According to HSE06 + transition-state theory with r2SCAN prefactors, hydrogen interstitial (H_i) in a-In-Ga-Zn-O with In:Ga:Zn = 1:3:6 (N = 154 atoms, sample 4) (remark: a learned potential made the glass; the activation energy is too high, to judge by measurements) has a log10 of the defect diffusion coefficient in cm²/s at 100 °C, with the Fermi level at the CBM and trapping at charge -1 of -18.6, a log10 of the defect diffusion coefficient in cm²/s at 200 °C, with the Fermi level at the CBM and trapping at charge -1 of -14.7, a log10 of the defect diffusion coefficient in cm²/s at 300 °C, with the Fermi level at the CBM and trapping at charge -1 of -12.2 and a log10 of the defect diffusion coefficient in cm²/s at 400 °C, with the Fermi level at the CBM and trapping at charge -1 of -10.4.
According to optB88-vdW//rev-vdW-DF2, HCN(ads) → CN(ads) + H(ads) on Al3Sc(111) with mixed Al/Sc termination (remark: not checked against measurements; the surface itself rearranges) has a ΔE_rxn (species adsorbed separately) of -0.09 eV.